Calculated properties

When Ag3Pt (111) (Pm-3m) (4.6 Å slab) is calculated with PBEsol, the surface energy per unit area is 1.25 J/m2.
We ran vdW-DF-cx on ordered Cd0.2Zn0.8Se (100) (I-4m2) (6.1 Å slab) (remark: doubtful: it includes the strain energy of another functional's geometry) and found that its surface energy per unit area is 0.59 J/m2.
We ran PBE on MnGaGe (001) (P4/nmm) (17.6 Å slab) and found that its surface energy per unit area is 1.06 J/m2.
We ran LDA on TiNbMo2 (010) (Imm2) (8.8 Å slab) and found that its surface energy per unit area is 2.88 J/m2.
As measured, TiO2 (anatase, I41/amd) has a mean surface energy of 0.74 J/m² (anhydrous surface). When the (110) surface of anatase TiO2 (I41/amd) (6.7 Å film) is calculated with LDA+U (remark: doubtful: it includes the strain energy of another functional's geometry), the surface energy per unit area is 1.83 J/m2.
We ran optB88-vdW on HfO2 (010) (P2_12_12) (7.7 Å slab) and found that its surface energy per unit area is 2.94 J/m2.
When the (100) surface of SnSiO4 (P-421m) (6.8 Å film) is calculated with LDA (remark: doubtful: it includes the strain energy of another functional's geometry), the surface energy per unit area is 1.44 J/m2.
We ran PBEsol on the (010) surface of Ta2AsP (Imm2) (6.8 Å film) (remark: doubtful: it includes the strain energy of another functional's geometry) and found that its surface energy per unit area is 2.71 J/m2.
Experimentally, ZnSe (F-43m) has a surface energy of 0.6 J/m² ((110) face, fracture energy, fracture experiments). When 4H-ZnSe (10-10) (3.4 Å slab) is calculated with r2SCAN, the surface energy per unit area is 0.33 J/m2.
We ran PBEsol on the (11-20) surface of KGdO2 (R-3m) (3.5 Å film) and found that its surface energy per unit area is 0.85 J/m2.
When PtCoGeSi (110) (P4mm) (7.0 Å slab) is calculated with vdW-DF-C09 (remark: doubtful: it includes the strain energy of another functional's geometry), the surface energy per unit area is 1.25 J/m2.
When MgYTl (10-10) (P-62m) (13.1 Å slab) is calculated with r2SCAN (remark: doubtful: it includes the strain energy of another functional's geometry), the surface energy per unit area is 1.27 J/m2.
We ran LDA on Mg2AsI (11-20) (R3m) (4.4 Å slab) (remark: doubtful: it includes the strain energy of another functional's geometry) and found that its surface energy per unit area is 0.35 J/m2.
We ran SevenNet-l3i5 (machine-learned potential) on CdZnSeTe (11-20) (P3m1) (4.3 Å slab) and found that its surface energy per unit area is 0.10 J/m2.
We ran PBE on MnP-type ZrTe (100) (7.4 Å slab) and found that its surface energy per unit area is 0.96 J/m2.
When ordered CdS0.5Se0.5 (100) (Pmn2_1) (8.4 Å slab) is calculated with r2SCAN, the surface energy per unit area is 0.39 J/m2.
When beta-Sn3N4 (0001) (6.9 Å slab) is calculated with MACE-MPA-0 (machine-learned potential), the surface energy per unit area is 1.26 J/m2.
When Cd2NF (11-20) (R-3m) (3.5 Å slab) is calculated with PBEsol, the surface energy per unit area is 0.89 J/m2.
We ran MACE-MPA-0+D3(BJ) (machine-learned potential) on PbSiO4 (100) (Pmn2_1) (4.5 Å slab) and found that its surface energy per unit area is 0.90 J/m2.
When ordered Ta0.5Nb0.5Se4 (100) (P422) (5.9 Å slab) is calculated with PBE (remark: doubtful: it includes the strain energy of another functional's geometry), the surface energy per unit area is 0.05 J/m2.
We ran LDA on WPb2 (0001) (P6_222) (10.2 Å slab) (remark: doubtful: it includes the strain energy of another functional's geometry) and found that its surface energy per unit area is 0.83 J/m2.
When ordered Hf0.5Zr0.5N (11-20) (P-6m2) (6.3 Å slab) is calculated with PBEsol, the surface energy per unit area is 2.78 J/m2.
When ZrNF (110) (F-43m) (5.5 Å slab) is calculated with SevenNet-0+D3(BJ) (machine-learned potential), the surface energy per unit area is 1.30 J/m2.
We ran PBEsol on ilmenite CdTiO3 (10-11) (R-3) (8.7 Å slab) and found that its surface energy per unit area is 1.09 J/m2.